Relaxed structures from a DFT study of interstitial Li at the Ga core of the Lomer edge dislocation in GaP (F-43m)

They can include metastable forms and reference structures, such as a clean host or a free molecule. Learned potentials proposed many of the starting structures, and made any amorphous part.

The defect in the dipole's cell (Ga280LiP280, charge +3), relaxed in r2SCAN:
561
Lattice="19.1433 -19.3605 -1.9294 19.1434 19.3605 1.9258 0 0 15.4207" pbc="T T T"
Ga 19.166 -17.298 -0.004
P 17.365 -15.865 -0.003
P 21.185 -15.913 -0.003
Ga 19.659 -11.769 -0.003
Ga 23.497 -11.798 -0.004
Ga 15.913 -11.675 -0.003
Ga 12.148 -11.513 -0.002
P 21.595 -10.387 -0.003
P 25.492 -10.449 -0.004
P 10.207 -10.26 -0.002
P 14.079 -10.266 -0.004
P 17.821 -10.336 -0.002
Ga 8.287 -6.434 -0.003
Ga 12.127 -6.434 -0.003
Ga 15.887 -6.319 -0.004
Ga 19.606 -6.227 -0.004
Ga 23.458 -6.207 -0.003
Ga 27.381 -6.119 -0.004
Ga 31.32 -6.119 -0.004
P 10.207 -5.179 -0.002
P 6.457 -5.034 -0.015
P 13.957 -5.034 -0.015
P 17.664 -4.844 -0.006
P 21.473 -4.827 -0.003
P 25.357 -4.767 -0.003
P 33.344 -4.768 -0.004
P 29.35 -4.652 -0.004
Ga 9 -1.13 -0.041
Ga 11.414 -1.13 -0.04
Ga 5.301 -0.781 -0.012
Ga 15.113 -0.781 -0.013
Ga 1.453 -0.713 -0.003
Ga 18.96 -0.713 -0.004
Ga 22.838 -0.669 -0.003
Ga 35.863 -0.669 -0.004
Ga 26.785 -0.574 -0.003
Ga 31.916 -0.574 -0.004
P 8.463 -2.473 1.849
P 11.95 -2.473 1.85
P 18.78 -18.641 1.925
Ga 17.584 -14.507 1.925
Ga 21.397 -14.545 1.924
P 23.409 -13.197 1.924
P 19.543 -13.136 1.924
P 15.837 -12.995 1.925
Ga 10.207 -8.978 1.926
Ga 14.078 -8.982 1.924
Ga 17.83 -8.999 1.925
Ga 21.605 -8.997 1.923
Ga 25.489 -9.016 1.924
Ga 29.35 -9.019 1.923
P 8.268 -7.719 1.922
P 12.146 -7.719 1.922
P 15.947 -7.626 1.925
P 19.693 -7.592 1.924
P 23.533 -7.61 1.924
P 27.418 -7.557 1.924
Ga 10.207 -3.949 1.946
Ga 6.528 -3.748 1.915
Ga 13.886 -3.748 1.914
Ga 17.49 -3.496 1.921
Ga 21.298 -3.455 1.924
Ga 25.229 -3.371 1.924
Ga 33.472 -3.371 1.924
Ga 29.351 -3.221 1.924
P 4.906 -2.131 1.913
P 15.507 -2.131 1.912
P 19.291 -2.063 1.923
P 23.148 -2.03 1.924
P 35.553 -2.03 1.923
P 27.154 -1.925 1.924
P 31.547 -1.925 1.924
Ga 7.884 1.879 1.879
Ga 12.53 1.879 1.879
Ga 3.886 2.028 1.916
Ga 16.527 2.028 1.915
Ga 20.391 2.063 1.923
Ga 24.175 2.119 1.925
Ga 34.526 2.119 1.923
Ga 27.7 2.575 1.924
Ga 31.001 2.575 1.924
P 10.207 3.019 1.915
P 6 3.343 1.925
P 14.414 3.343 1.924
P 18.372 3.448 1.925
P 22.192 3.495 1.925
P 25.757 3.772 1.925
P 32.944 3.772 1.924
P 29.35 4.121 1.924
Ga 8.271 7.438 1.923
Ga 12.143 7.438 1.923
Ga 16.06 7.562 1.925
Ga 19.898 7.591 1.925
Ga 23.644 7.686 1.924
Ga 27.41 7.848 1.925
P 10.207 8.895 1.925
P 14.065 8.911 1.925
P 17.962 8.973 1.926
P 21.736 9.025 1.925
P 25.478 9.095 1.923
Ga 23.67 13.041 1.923
Ga 19.951 13.134 1.924
Ga 16.1 13.153 1.925
P 18.084 14.534 1.925
P 21.893 14.516 1.921
Ga 23.495 -11.794 3.849
Ga 8.427 -1.409 3.848
Ga 11.987 -1.409 3.848
Ga 10.207 4.494 3.847
Ga 22.066 15.864 3.849
Ga 19.165 -17.298 3.853
P 17.364 -15.865 3.852
P 21.184 -15.912 3.852
Ga 19.659 -11.769 3.851
Ga 15.912 -11.675 3.853
Ga 12.148 -11.514 3.853
P 21.593 -10.385 3.85
P 25.492 -10.449 3.852
P 10.207 -10.261 3.854
P 14.079 -10.265 3.854
P 17.82 -10.336 3.852
Ga 8.271 -6.452 3.854
Ga 12.142 -6.452 3.854
Ga 15.888 -6.319 3.854
Ga 19.607 -6.228 3.852
Ga 23.458 -6.207 3.852
Ga 27.381 -6.119 3.852
Ga 31.32 -6.12 3.851
P 10.207 -5.216 3.852
P 6.459 -5.029 3.856
P 13.954 -5.029 3.855
P 17.664 -4.844 3.851
P 21.473 -4.827 3.852
P 25.357 -4.768 3.852
P 33.344 -4.768 3.851
P 29.35 -4.652 3.852
Ga 5.234 -0.811 3.851
Ga 15.18 -0.811 3.85
Ga 1.443 -0.718 3.854
Ga 18.971 -0.719 3.852
Ga 22.84 -0.67 3.852
Ga 35.861 -0.67 3.851
Ga 26.786 -0.574 3.852
Ga 31.915 -0.574 3.851
P 7.411 0.595 3.853
P 13.003 0.595 3.852
P 3.498 0.69 3.853
P 16.915 0.69 3.852
P 20.777 0.719 3.852
P 24.659 0.788 3.853
P 34.042 0.789 3.851
P 28.231 1.296 3.852
P 30.47 1.297 3.852
Ga 6.159 4.735 3.851
Ga 14.255 4.735 3.851
Ga 18.16 4.816 3.852
Ga 21.973 4.853 3.852
Ga 25.657 5.09 3.852
Ga 33.043 5.091 3.852
Ga 29.351 5.365 3.852
P 8.248 5.987 3.853
P 12.165 5.987 3.852
P 16.148 6.163 3.853
P 20.014 6.224 3.853
P 23.72 6.365 3.852
P 27.417 6.57 3.852
P 31.284 6.57 3.852
Ga 14.069 10.345 3.852
Ga 17.952 10.363 3.852
Ga 21.727 10.361 3.852
Ga 25.479 10.378 3.851
P 23.61 11.734 3.852
P 12.14 11.804 3.853
P 16.025 11.75 3.853
P 19.864 11.769 3.851
Ga 18.259 15.905 3.852
P 20.266 17.297 3.851
P 18.779 -18.643 5.78
Ga 17.582 -14.507 5.78
Ga 21.392 -14.544 5.779
P 23.401 -13.189 5.777
P 19.54 -13.134 5.779
P 15.836 -12.994 5.781
Ga 10.207 -8.98 5.782
Ga 14.078 -8.982 5.783
Ga 17.832 -9.001 5.78
Ga 21.605 -8.998 5.779
Ga 25.488 -9.016 5.779
Ga 29.35 -9.019 5.78
P 8.268 -7.719 5.787
P 12.145 -7.719 5.786
P 15.949 -7.628 5.781
P 19.694 -7.592 5.78
P 23.533 -7.61 5.779
P 27.418 -7.557 5.779
Ga 10.206 -3.966 5.765
Ga 6.524 -3.75 5.799
Ga 13.889 -3.75 5.798
Ga 17.494 -3.5 5.783
Ga 21.299 -3.456 5.78
Ga 25.229 -3.371 5.779
Ga 33.472 -3.371 5.779
Ga 29.351 -3.221 5.779
P 8.47 -2.481 5.849
P 11.943 -2.481 5.849
P 4.903 -2.134 5.79
P 15.51 -2.133 5.789
P 19.292 -2.064 5.781
P 23.148 -2.031 5.78
P 35.552 -2.031 5.779
P 27.154 -1.925 5.779
P 31.547 -1.925 5.779
Ga 7.883 1.881 5.82
Ga 12.531 1.88 5.82
Ga 3.883 2.027 5.789
Ga 16.531 2.027 5.787
Ga 20.393 2.062 5.781
Ga 24.176 2.119 5.78
Ga 34.525 2.119 5.779
Ga 27.7 2.575 5.78
Ga 31 2.575 5.78
P 10.207 3.016 5.785
P 5.998 3.343 5.781
P 14.415 3.342 5.781
P 18.373 3.448 5.78
P 22.193 3.495 5.78
P 25.757 3.772 5.78
P 32.943 3.772 5.779
P 29.35 4.122 5.78
Ga 8.271 7.438 5.781
Ga 12.143 7.438 5.78
Ga 16.062 7.566 5.777
Ga 19.899 7.591 5.779
Ga 23.645 7.685 5.78
Ga 27.409 7.847 5.78
P 10.207 8.895 5.781
P 14.065 8.911 5.78
P 17.964 8.975 5.779
P 21.737 9.025 5.779
P 25.478 9.095 5.78
Ga 23.669 13.041 5.781
Ga 19.95 13.132 5.78
Ga 16.1 13.153 5.78
P 18.084 14.533 5.78
P 21.892 14.516 5.779
Ga 19.155 -17.299 7.708
P 17.357 -15.864 7.708
P 21.164 -15.908 7.707
Ga 19.658 -11.769 7.708
Ga 23.495 -11.794 7.707
Ga 15.912 -11.675 7.709
Ga 12.147 -11.513 7.709
P 21.593 -10.385 7.707
P 25.492 -10.448 7.707
P 10.207 -10.26 7.711
P 14.079 -10.266 7.711
P 17.82 -10.335 7.708
Ga 8.287 -6.437 7.713
Ga 12.126 -6.437 7.713
Ga 15.89 -6.323 7.71
Ga 19.607 -6.229 7.708
Ga 23.458 -6.207 7.707
Ga 27.381 -6.119 7.707
Ga 31.32 -6.119 7.707
P 10.207 -5.18 7.72
P 6.455 -5.04 7.723
P 13.958 -5.04 7.723
P 17.666 -4.847 7.711
P 21.474 -4.827 7.708
P 25.357 -4.767 7.707
P 33.343 -4.768 7.707
P 29.35 -4.652 7.707
Ga 8.974 -1.171 7.742
Ga 11.44 -1.171 7.742
Ga 5.282 -0.794 7.719
Ga 15.131 -0.793 7.718
Ga 1.447 -0.716 7.711
Ga 18.967 -0.716 7.709
Ga 22.84 -0.67 7.708
Ga 35.86 -0.67 7.706
Ga 26.786 -0.574 7.707
Ga 31.915 -0.574 7.707
P 7.402 0.525 7.712
P 13.011 0.525 7.713
P 3.504 0.675 7.708
P 16.91 0.675 7.707
P 20.778 0.717 7.707
P 24.66 0.788 7.708
P 34.041 0.788 7.706
P 28.231 1.296 7.707
P 30.47 1.297 7.707
Ga 10.208 4.493 7.705
Ga 6.149 4.747 7.698
Ga 14.265 4.746 7.698
Ga 18.165 4.817 7.707
Ga 21.976 4.853 7.708
Ga 25.658 5.091 7.707
Ga 33.042 5.091 7.707
Ga 29.351 5.365 7.707
P 8.247 5.986 7.711
P 12.167 5.986 7.711
P 16.156 6.171 7.705
P 20.017 6.226 7.707
P 23.722 6.366 7.708
P 27.417 6.571 7.708
P 31.284 6.571 7.707
Ga 14.069 10.345 7.708
Ga 17.952 10.362 7.708
Ga 21.725 10.36 7.707
Ga 25.479 10.378 7.71
P 23.608 11.732 7.708
P 12.14 11.804 7.708
P 16.025 11.75 7.708
P 19.863 11.768 7.707
Ga 18.258 15.904 7.708
Ga 22.063 15.86 7.71
P 20.265 17.296 7.708
P 18.78 -18.644 9.636
Ga 17.582 -14.507 9.636
Ga 21.391 -14.544 9.637
P 23.4 -13.189 9.637
P 19.539 -13.134 9.636
P 15.835 -12.994 9.637
Ga 10.207 -8.976 9.639
Ga 14.074 -8.977 9.637
Ga 17.831 -9 9.636
Ga 21.605 -8.997 9.635
Ga 25.488 -9.015 9.635
Ga 29.35 -9.018 9.635
P 8.271 -7.714 9.641
P 12.142 -7.714 9.641
P 15.948 -7.628 9.639
P 19.693 -7.592 9.636
P 23.532 -7.609 9.635
P 27.417 -7.556 9.634
Ga 10.207 -3.896 9.644
Ga 6.55 -3.723 9.642
Ga 13.864 -3.722 9.642
Ga 17.489 -3.492 9.637
Ga 21.299 -3.455 9.636
Ga 25.229 -3.37 9.635
Ga 33.472 -3.371 9.634
Ga 29.351 -3.22 9.634
P 8.446 -2.445 9.645
P 11.967 -2.446 9.645
P 4.902 -2.133 9.639
P 15.511 -2.132 9.638
P 19.293 -2.064 9.636
P 23.149 -2.031 9.635
P 35.551 -2.03 9.634
P 27.154 -1.925 9.635
P 31.547 -1.925 9.634
Ga 7.723 1.878 9.643
Ga 12.687 1.879 9.643
Ga 3.846 2.019 9.64
Ga 16.568 2.019 9.639
Ga 20.403 2.061 9.636
Ga 24.18 2.118 9.636
Ga 34.521 2.119 9.634
Ga 27.701 2.575 9.635
Ga 30.999 2.575 9.635
P 10.208 3.014 9.638
P 5.93 3.377 9.638
P 14.483 3.376 9.637
P 18.393 3.453 9.636
P 22.2 3.496 9.636
P 25.759 3.772 9.635
P 32.941 3.773 9.635
P 29.35 4.122 9.635
Ga 8.27 7.438 9.639
Ga 12.144 7.438 9.639
Ga 16.062 7.566 9.636
Ga 19.899 7.591 9.636
Ga 23.645 7.686 9.636
Ga 27.41 7.847 9.636
P 10.207 8.894 9.637
P 14.065 8.912 9.636
P 17.964 8.975 9.636
P 21.737 9.025 9.635
P 25.478 9.095 9.638
Ga 23.667 13.037 9.637
Ga 19.949 13.132 9.636
Ga 16.1 13.153 9.636
P 18.083 14.533 9.636
P 21.891 14.514 9.638
Li 10.206 0.426 9.79
Ga 19.164 -17.298 11.563
P 17.363 -15.865 11.563
P 21.18 -15.913 11.563
Ga 19.658 -11.769 11.564
Ga 23.494 -11.793 11.565
Ga 15.911 -11.673 11.564
Ga 12.148 -11.513 11.565
P 21.593 -10.385 11.564
P 25.491 -10.448 11.562
P 10.207 -10.26 11.565
P 14.078 -10.264 11.565
P 17.82 -10.336 11.564
Ga 8.288 -6.426 11.566
Ga 12.125 -6.425 11.565
Ga 15.883 -6.314 11.564
Ga 19.605 -6.226 11.563
Ga 23.457 -6.206 11.563
Ga 27.381 -6.119 11.562
Ga 31.32 -6.119 11.562
P 10.207 -5.173 11.567
P 6.457 -5.029 11.565
P 13.956 -5.028 11.565
P 17.664 -4.843 11.564
P 21.473 -4.827 11.563
P 25.357 -4.767 11.562
P 33.344 -4.767 11.562
P 29.35 -4.652 11.562
Ga 8.967 -1.224 11.595
Ga 11.448 -1.224 11.595
Ga 5.293 -0.793 11.563
Ga 15.12 -0.792 11.562
Ga 1.451 -0.715 11.565
Ga 18.963 -0.715 11.564
Ga 22.839 -0.669 11.563
Ga 35.861 -0.669 11.562
Ga 26.786 -0.574 11.563
Ga 31.915 -0.574 11.562
P 7.42 0.517 11.566
P 12.993 0.518 11.565
P 3.508 0.673 11.567
P 16.906 0.673 11.565
P 20.777 0.717 11.563
P 24.66 0.787 11.563
P 34.041 0.788 11.562
P 28.231 1.296 11.562
P 30.47 1.297 11.562
Ga 10.208 4.483 11.581
Ga 6.147 4.746 11.579
Ga 14.267 4.746 11.578
Ga 18.166 4.817 11.566
Ga 21.976 4.853 11.564
Ga 25.658 5.091 11.563
Ga 33.042 5.091 11.562
Ga 29.351 5.365 11.563
P 8.247 5.983 11.564
P 12.167 5.983 11.563
P 16.157 6.171 11.566
P 20.018 6.226 11.564
P 23.722 6.366 11.564
P 27.417 6.57 11.563
P 31.283 6.571 11.563
Ga 14.07 10.346 11.564
Ga 17.953 10.363 11.564
Ga 21.726 10.36 11.564
Ga 25.483 10.384 11.564
P 23.608 11.732 11.566
P 12.14 11.804 11.564
P 16.025 11.751 11.564
P 19.863 11.768 11.564
Ga 18.258 15.906 11.564
Ga 22.068 15.868 11.565
P 20.263 17.297 11.563
P 18.782 -18.643 13.49
Ga 17.584 -14.507 13.49
Ga 21.396 -14.545 13.489
P 23.407 -13.196 13.489
P 19.542 -13.136 13.491
P 15.837 -12.995 13.491
Ga 10.207 -8.975 13.491
Ga 14.074 -8.976 13.491
Ga 17.83 -8.999 13.491
Ga 21.605 -8.997 13.491
Ga 25.488 -9.015 13.489
Ga 29.35 -9.019 13.489
P 8.271 -7.712 13.49
P 12.142 -7.712 13.49
P 15.948 -7.628 13.49
P 19.693 -7.592 13.49
P 23.532 -7.61 13.49
P 27.418 -7.556 13.489
Ga 10.207 -3.903 13.494
Ga 6.554 -3.716 13.484
Ga 13.86 -3.716 13.484
Ga 17.484 -3.488 13.489
Ga 21.297 -3.454 13.49
Ga 25.229 -3.37 13.49
Ga 33.472 -3.37 13.489
Ga 29.351 -3.22 13.49
P 8.453 -2.445 13.508
P 11.96 -2.445 13.509
P 4.906 -2.127 13.491
P 15.507 -2.127 13.49
P 19.292 -2.063 13.491
P 23.148 -2.03 13.49
P 35.552 -2.03 13.489
P 27.154 -1.925 13.49
P 31.547 -1.925 13.49
Ga 7.863 1.866 13.484
Ga 12.55 1.866 13.483
Ga 3.878 2.024 13.491
Ga 16.536 2.024 13.489
Ga 20.394 2.062 13.49
Ga 24.177 2.119 13.491
Ga 34.524 2.119 13.489
Ga 27.701 2.575 13.49
Ga 31 2.575 13.49
P 10.207 3 13.493
P 5.989 3.341 13.49
P 14.425 3.34 13.49
P 18.377 3.448 13.491
P 22.194 3.495 13.491
P 25.758 3.772 13.49
P 32.943 3.772 13.49
P 29.35 4.121 13.49
Ga 8.27 7.438 13.49
Ga 12.145 7.438 13.49
Ga 16.063 7.567 13.494
Ga 19.9 7.591 13.492
Ga 23.646 7.687 13.491
Ga 27.41 7.848 13.491
P 10.207 8.895 13.49
P 14.066 8.912 13.491
P 17.965 8.975 13.492
P 21.737 9.025 13.491
P 25.479 9.096 13.491
Ga 23.674 13.046 13.491
Ga 19.952 13.134 13.491
Ga 16.1 13.154 13.491
P 18.084 14.534 13.491
P 21.893 14.517 13.492
P 7.411 0.533 15.407
P 13.003 0.533 15.407
P 3.511 0.676 15.418
P 16.903 0.676 15.417
P 20.774 0.718 15.418
P 24.659 0.788 15.418
P 34.042 0.788 15.417
P 28.231 1.296 15.418
P 30.47 1.296 15.418
Ga 10.207 4.495 15.407
Ga 6.155 4.734 15.416
Ga 14.259 4.734 15.415
Ga 18.161 4.816 15.418
Ga 21.974 4.853 15.418
Ga 25.658 5.09 15.418
Ga 33.043 5.091 15.417
Ga 29.35 5.365 15.418
P 8.247 5.987 15.416
P 12.167 5.987 15.416
P 16.15 6.164 15.418
P 20.015 6.224 15.419
P 23.721 6.365 15.418
P 27.417 6.57 15.418
P 31.284 6.57 15.418
Ga 14.069 10.345 15.418
Ga 17.953 10.363 15.42
Ga 21.727 10.361 15.418
Ga 25.483 10.384 15.418
P 23.609 11.733 15.417
P 12.14 11.804 15.419
P 16.025 11.751 15.419
P 19.864 11.768 15.418
Ga 18.26 15.907 15.418
Ga 22.072 15.872 15.416
P 20.265 17.297 15.418
